Calculated properties

| formula | symmetry | method | DMC correction to E_coh [eV atom⁻¹] |
|---|---|---|---|
| C2H9P2O6N | P-1 | diffusion Monte Carlo on cohesion (with LDA's fixed nodes, against r2SCAN+rVV10) | -0.04 |
| double perovskite CaBa2TeO6 | - | diffusion Monte Carlo on cohesion (with LDA's fixed nodes, against r2SCAN) | -0.19 |
| Sc2OTe2 | C2/m | diffusion Monte Carlo on cohesion (with LDA's fixed nodes, against r2SCAN) | -0.10 |
| Ba8Sb4H2O | I4/mmm | diffusion Monte Carlo on cohesion (with LDA's fixed nodes, against r2SCAN) | -0.12 |